Ag2Mo2O7 (P-1) by r²SCAN => electron density-of-states effective mass 6.2 m₀, effective density of states in the conduction band at 300 K 3.9e+20 cm⁻³, energy separation between the two lowest conduction bands 0.12 eV, valence-band hole effective mass 3.4 m₀, mdh* 6.8 m₀, effective density of states at the valence band edge at 300 K 4.5e+20 cm⁻³
double perovskite Ca2MnWO6 by r²SCAN+U => electron density-of-states effective mass 4.9 m₀, effective density of states in the conduction band at 300 K 2.7e+20 cm⁻³, separation between the lowest conduction band and the next one of the same spin 0.00 eV, valence-band hole effective mass 5.2 m₀, mdh* 7.1 m₀, effective density of states at the valence band edge at 300 K 4.7e+20 cm⁻³
NH4Co(HCO2)Cl2 (C2/c) by r²SCAN+U+rVV10 => electron density-of-states effective mass 16 m₀, effective density of states in the conduction band at 300 K 1.7e+21 cm⁻³, separation between the lowest conduction band and the next one of the same spin 0.78 eV, valence-band hole effective mass 3.9 m₀, mdh* 5.2 m₀, effective density of states at the valence band edge at 300 K 3e+20 cm⁻³
Y5GaS9 (P-1) by r²SCAN+rVV10 => electron density-of-states effective mass 1.3 m₀, effective density of states in the conduction band at 300 K 3.6e+19 cm⁻³, energy separation between the two lowest conduction bands 0.08 eV, valence-band hole effective mass 1.5 m₀, mdh* 1.7 m₀, effective density of states at the valence band edge at 300 K 5.6e+19 cm⁻³
t-AlF3 by r²SCAN => electron density-of-states effective mass 0.57 m₀, effective density of states in the conduction band at 300 K 1.1e+19 cm⁻³, energy separation between the two lowest conduction bands 1.34 eV, valence-band hole effective mass 5.0 m₀, mdh* 4.6 m₀, effective density of states at the valence band edge at 300 K 2.5e+20 cm⁻³
Rb3Nd2YO6 (#12) by r²SCAN => electron density-of-states effective mass 1.3 m₀, effective density of states in the conduction band at 300 K 3.6e+19 cm⁻³, energy separation between the two lowest conduction bands 0.75 eV, valence-band hole effective mass 3.7 m₀, mdh* 14 m₀, effective density of states at the valence band edge at 300 K 1.3e+21 cm⁻³
RaSrBiFeO6 (#216) by r²SCAN+U => electron density-of-states effective mass 0.24 m₀, effective density of states in the conduction band at 300 K 3e+18 cm⁻³, separation between the lowest conduction band and the next one of the same spin 1.39 eV, valence-band hole effective mass 0.68 m₀, mdh* 1.8 m₀, effective density of states at the valence band edge at 300 K 5.9e+19 cm⁻³
Sr2ZnO2Br2 (I4/mmm) by r²SCAN+rVV10 => electron density-of-states effective mass 0.40 m₀, effective density of states in the conduction band at 300 K 6.2e+18 cm⁻³, energy separation between the two lowest conduction bands 1.09 eV, valence-band hole effective mass 0.74 m₀, mdh* 1.9 m₀, effective density of states at the valence band edge at 300 K 6.4e+19 cm⁻³
Ca3BiSb (#59) by r²SCAN+rVV10 => electron density-of-states effective mass 2.3 m₀, effective density of states in the conduction band at 300 K 8.6e+19 cm⁻³, energy separation between the two lowest conduction bands 0.00 eV, valence-band hole effective mass 0.34 m₀, mdh* 0.49 m₀, effective density of states at the valence band edge at 300 K 8.5e+18 cm⁻³
Na2Mn3Cl8 (#12) by r²SCAN+U => electron density-of-states effective mass 6.6 m₀, effective density of states in the conduction band at 300 K 4.3e+20 cm⁻³, separation between the lowest conduction band and the next one of the same spin 0.04 eV, valence-band hole effective mass 14 m₀, mdh* 8.2 m₀, effective density of states at the valence band edge at 300 K 5.9e+20 cm⁻³
C15H9I2N (#2) by r²SCAN+rVV10 => electron density-of-states effective mass 6.2 m₀, effective density of states in the conduction band at 300 K 3.9e+20 cm⁻³, energy separation between the two lowest conduction bands 0.01 eV, valence-band hole effective mass 3.1 m₀, mdh* 4.7 m₀, effective density of states at the valence band edge at 300 K 2.5e+20 cm⁻³
C10H14O5 (#2) by r²SCAN+rVV10 => electron density-of-states effective mass 4.9 m₀, effective density of states in the conduction band at 300 K 2.8e+20 cm⁻³, energy separation between the two lowest conduction bands 0.10 eV, valence-band hole effective mass 3.7 m₀, mdh* 4.5 m₀, effective density of states at the valence band edge at 300 K 2.4e+20 cm⁻³
MgTi2VO6 (#146) by r²SCAN+U => electron density-of-states effective mass 9.3 m₀, effective density of states in the conduction band at 300 K 7.1e+20 cm⁻³, separation between the lowest conduction band and the next one of the same spin 0.00 eV, valence-band hole effective mass 12 m₀, mdh* 15 m₀, effective density of states at the valence band edge at 300 K 1.5e+21 cm⁻³
LiTlTc2O8 (#12) by r²SCAN => electron density-of-states effective mass 1.8 m₀, effective density of states in the conduction band at 300 K 5.9e+19 cm⁻³, energy separation between the two lowest conduction bands 0.23 eV, valence-band hole effective mass 1.6 m₀, mdh* 3.0 m₀, effective density of states at the valence band edge at 300 K 1.3e+20 cm⁻³
NaTl4Br5 (#71) by r²SCAN+rVV10 => electron density-of-states effective mass 0.67 m₀, effective density of states in the conduction band at 300 K 1.4e+19 cm⁻³, energy separation between the two lowest conduction bands 0.29 eV, valence-band hole effective mass 0.72 m₀, mdh* 1.0 m₀, effective density of states at the valence band edge at 300 K 2.6e+19 cm⁻³
FeZrSbO6 (#149) by r²SCAN+U => electron density-of-states effective mass 5.4 m₀, effective density of states in the conduction band at 300 K 3.1e+20 cm⁻³, separation between the lowest conduction band and the next one of the same spin 0.23 eV, valence-band hole effective mass 3.8 m₀, mdh* 5.0 m₀, effective density of states at the valence band edge at 300 K 2.8e+20 cm⁻³
K2CuCl3F (Amm2) by r²SCAN+rVV10 => electron density-of-states effective mass 11 m₀, effective density of states in the conduction band at 300 K 8.8e+20 cm⁻³, separation between the lowest conduction band and the next one of the same spin 2.76 eV, valence-band hole effective mass 3.4 m₀, mdh* 8.1 m₀, effective density of states at the valence band edge at 300 K 5.8e+20 cm⁻³
Ba2BrF3 (#164) by r²SCAN => electron density-of-states effective mass 0.49 m₀, effective density of states in the conduction band at 300 K 8.5e+18 cm⁻³, energy separation between the two lowest conduction bands 1.19 eV, valence-band hole effective mass 3.5 m₀, mdh* 7.4 m₀, effective density of states at the valence band edge at 300 K 5.1e+20 cm⁻³
AlGeBr5 (#9) by r²SCAN+rVV10 => electron density-of-states effective mass 2.3 m₀, effective density of states in the conduction band at 300 K 8.9e+19 cm⁻³, energy separation between the two lowest conduction bands 0.24 eV, valence-band hole effective mass 1.0 m₀, mdh* 1.5 m₀, effective density of states at the valence band edge at 300 K 4.6e+19 cm⁻³
PbEu3I8 (#156) by r²SCAN+rVV10 => electron density-of-states effective mass 0.58 m₀, effective density of states in the conduction band at 300 K 1.1e+19 cm⁻³, separation between the lowest conduction band and the next one of the same spin 0.79 eV, energy separation to the opposite-spin conduction band minimum 0.00 eV, valence-band hole effective mass 19 m₀, mdh* 12 m₀
AgBiO2 (C2/m) by r²SCAN => electron density-of-states effective mass 0.54 m₀, effective density of states in the conduction band at 300 K 1e+19 cm⁻³, energy separation between the two lowest conduction bands 1.09 eV, valence-band hole effective mass 2.5 m₀, mdh* 4.4 m₀, effective density of states at the valence band edge at 300 K 2.4e+20 cm⁻³
Ra2LuNbO6 (Fm-3m) by r²SCAN => electron density-of-states effective mass 3.4 m₀, effective density of states in the conduction band at 300 K 1.6e+20 cm⁻³, energy separation between the two lowest conduction bands 0.00 eV, valence-band hole effective mass 2.1 m₀, mdh* 6.2 m₀, effective density of states at the valence band edge at 300 K 3.9e+20 cm⁻³
RbTl2InBr4 (#10) by r²SCAN+rVV10 => electron density-of-states effective mass 0.66 m₀, effective density of states in the conduction band at 300 K 1.3e+19 cm⁻³, energy separation between the two lowest conduction bands 0.28 eV, valence-band hole effective mass 0.40 m₀, mdh* 0.49 m₀, effective density of states at the valence band edge at 300 K 8.6e+18 cm⁻³
RbHTeOF4 (C2/c) by r²SCAN => electron density-of-states effective mass 2.2 m₀, effective density of states in the conduction band at 300 K 8.2e+19 cm⁻³, energy separation between the two lowest conduction bands 0.00 eV, valence-band hole effective mass 4.3 m₀, mdh* 9.3 m₀, effective density of states at the valence band edge at 300 K 7.1e+20 cm⁻³
CsNp(SO4)2 (#14) by r²SCAN => electron density-of-states effective mass 20 m₀, effective density of states in the conduction band at 300 K 2.2e+21 cm⁻³, separation between the lowest conduction band and the next one of the same spin 0.00 eV, energy separation to the opposite-spin conduction band minimum 0.82 eV, mdh* 20 m₀, effective density of states at the valence band edge at 300 K 2.3e+21 cm⁻³
NaTl2GdF6 (#87) by r²SCAN => electron density-of-states effective mass 0.65 m₀, effective density of states in the conduction band at 300 K 1.3e+19 cm⁻³, separation between the lowest conduction band and the next one of the same spin 0.82 eV, energy separation to the opposite-spin conduction band minimum 0.04 eV, valence-band hole effective mass 2.7 m₀, mdh* 7.6 m₀
Ba2CeCu2Se5 (C2/m) by r²SCAN+rVV10 => electron density-of-states effective mass 23 m₀, effective density of states in the conduction band at 300 K 2.7e+21 cm⁻³, energy separation between the two lowest conduction bands 0.00 eV, valence-band hole effective mass 1.4 m₀, mdh* 2.2 m₀, effective density of states at the valence band edge at 300 K 8e+19 cm⁻³
C10H18CuN6S2 (P-1) by r²SCAN+rVV10 => electron density-of-states effective mass 10 m₀, effective density of states in the conduction band at 300 K 8.1e+20 cm⁻³, separation between the lowest conduction band and the next one of the same spin 0.00 eV, energy separation to the opposite-spin conduction band minimum 0.31 eV, valence-band hole effective mass 33 m₀, mdh* 11 m₀
Li3AuO2 (P42/mnm) by r²SCAN => electron density-of-states effective mass 2.9 m₀, effective density of states in the conduction band at 300 K 1.3e+20 cm⁻³, energy separation between the two lowest conduction bands 0.00 eV, valence-band hole effective mass 3.1 m₀, mdh* 4.3 m₀, effective density of states at the valence band edge at 300 K 2.3e+20 cm⁻³
C3H10N10O2 (#2) by r²SCAN+rVV10 => electron density-of-states effective mass 10 m₀, effective density of states in the conduction band at 300 K 8.2e+20 cm⁻³, energy separation between the two lowest conduction bands 0.03 eV, valence-band hole effective mass 12 m₀, mdh* 8.1 m₀, effective density of states at the valence band edge at 300 K 5.8e+20 cm⁻³
MgFeSn2O6 (P1) by r²SCAN+U => electron density-of-states effective mass 0.30 m₀, effective density of states in the conduction band at 300 K 4.2e+18 cm⁻³, separation between the lowest conduction band and the next one of the same spin 1.81 eV, mdh* 29 m₀, effective density of states at the valence band edge at 300 K 4e+21 cm⁻³, spacing between the uppermost valence band and the next one of like spin 1.22 eV
RbPdH (#63) by r²SCAN => electron density-of-states effective mass 0.95 m₀, effective density of states in the conduction band at 300 K 2.3e+19 cm⁻³, energy separation between the two lowest conduction bands 2.24 eV, valence-band hole effective mass 1.7 m₀, mdh* 14 m₀, effective density of states at the valence band edge at 300 K 1.3e+21 cm⁻³